Simulation summary

At the DFT-r2SCAN level, intermetallic La3Zn9Al2 [Immm] shows a calculated band gap Eg of 0.00 eV.
At the DFT-HSE06 level, barium gadolinium neptunium oxide (Ba2GdNpO6) [Fm-3m] shows a calculated band gap Eg of 3.05 eV.
According to DFT-r2SCAN, platinum palladium germanide (Pt2PdGe) [C2/m] has a calculated band gap Eg of 0.00 eV.
According to DFT-HSE06, SrTiGe2O7 [C2] has a calculated band gap Eg of 4.82 eV.
At the DFT-HSE06 level, sodium lead chloride (NaPbCl3) [Cmcm] shows a calculated band gap Eg of 4.24 eV.
At the DFT-HSE06 level, BaMn2AsP [I4mm] shows a calculated band gap Eg of 1.04 eV.
According to GW (G0W0 from r2SCAN), BaNiTeO6 [P312] has a calculated band gap Eg of 2.83 eV.
At the DFT-HSE06 level, Li3TlU2Se6 [C2/m] shows a calculated band gap Eg of 1.03 eV.
According to DFT-HSE06, Zn2SiS4 [I-42m] has a calculated band gap Eg of 4.11 eV.
According to DFT-HSE06, cesium manganese arsenide (CsMn4As3) [P4/mmm] has a calculated band gap Eg of 1.21 eV.
At the DFT-HSE06 level, strontium magnesium antimonide (Sr2Mg2Sb3) [C2/m] shows a calculated band gap Eg of 0.78 eV.
At the DFT-HSE06 level, orthorhombic NH4MnF3 perovskite shows a calculated band gap Eg of 5.37 eV.
At the DFT-HSE06 level, Ba8Bi4O17 [Cm] shows a calculated band gap Eg of 1.90 eV.
According to DFT-HSE06, magnesium titanium oxide (Mg2Ti3O8) [C2/m] has a calculated band gap Eg of 4.11 eV.
At the DFT-r2SCAN level, intermetallic TaNb6Co6 [R-3m] shows a calculated band gap Eg of 0.00 eV.
According to DFT-HSE06, molybdenum fluoride (MoF4) [P4_2/mnm] has a calculated band gap Eg of 2.69 eV.